HSE03 gives Sr2RuGa in R3m a calculated VBM–CBM gap of 0.0 eV.
r²SCAN gives RuCo2Ni2RhAl6 in Pmm2 a Hill-averaged Poisson ratio of 0.253, a polycrystalline longitudinal sound velocity of 7.053 km/s, a transverse acoustic velocity v<sub>T</sub> in polycrystalline form of 4.056 km/s and an elastic-constant Debye temperature T<sub>D</sub> of 582.6 K.